First-principles data

Formula	Case	Method	Remark	Result
hydroxylated α-Al₂O₃(0001) with 15.3 bridging OH/nm², after substitution of 0.7 OH/nm² by Cl	reaction OH(surface) + 1/2 Cl2(g) → Cl(surface) + 1/2 O2(g) + 1/2 H2(g), A = 1.37 nm² per surface cell	r²SCAN+rVV10	not checked against measurements	mean energy of reaction for building up this coverage from zero 1.88 eV
W(110) surface carrying 7.1 adsorbed fluorine atoms per nm², with no termination before adsorption	reaction 1/2 F2(g) → F(surface), A = 0.85 nm² per surface cell	rev-vdW-DF2//r²SCAN+rVV10	r2SCAN+rVV10 missed its lab check	mean energy of reaction for building up this coverage from zero -3.96 eV; mean ΔE_rxn from 4.7 nm⁻² up to this coverage -4.06 eV
Br-substituted bixbyite In₂O₃(111) (initially bare, 3.4 O nm⁻² replaced, 2 Br for each)	reaction O(surface) + Br2(g) → 2 Br(surface) + 1/2 O2(g), A = 1.78 nm² per surface cell	r²SCAN+rVV10	not checked against measurements; a rebuilt layer, which a real surface needn't reach	mean energy of reaction for building up this coverage from zero -1.19 eV
(1̄11) surface of monoclinic ZrO₂, bare at first, then loaded with 0.8 HF per nm²	reaction HF(g) → HF(surface, split or whole), A = 1.33 nm² per surface cell	r²SCAN+rVV10	not checked against measurements	mean energy of reaction for building up this coverage from zero -2.18 eV